Calculated properties

amorphous-phase InGaZnO4, In atom (bonded to 5 O; 3.10 Å from the defect) at an O vacancy holding one H (charge -1; as H on metal; the missing O was bonded to 3 In; nearest metals In at 1.9 Å, In at 2.0 Å, In at 2.2 Å, Zn at 3.0 Å and In at 3.1 Å)
functional: DFT (r2SCAN)
remark: not checked against measurements; a learned potential made the glass; it may ionize in a larger cell; metals trap two of the electrons, and in HSE06 such forms are almost never as stable as charge +1; without the cell's charged background, about 0.2 eV higher per unit of positive charge; with the core hole its sign may differ
initial-state indium 1s core-electron binding energy minus its mean value in the film without defects: -0.13 eV
initial-state In 1s core-level binding energy shift relative to the same atom in the defect-free structure: 0.04 eV